First-principles data

Compound	Space group	Case	Method	Result
rocksalt niobium monocarbide	-	-	SCAN	density of states within about 0.2 eV of the Fermi level 0.346 states/eV per atom; mean Fermi velocity 8.626 10⁵ m/s
rocksalt zirconium monophosphide	-	pressure: 2.5 GPa	r²SCAN	density of states within about 0.2 eV of the Fermi level 0.441 states/eV per atom; mean Fermi velocity 8.274 10⁵ m/s
bcc vanadium	-	+0.5% equibiaxial strain in (110)	PBE	density of states within about 0.2 eV of the Fermi level 1.709 states/eV per atom; mean Fermi velocity 4.072 10⁵ m/s; energy relative to the unstrained cell 0.401 meV/atom; mean in-plane stress, positive in tension 0.751 GPa
monoclinic TaW3Ag	Cm	pressure: 7.5 GPa	r²SCAN	density of states within about 0.2 eV of the Fermi level 0.596 states/eV per atom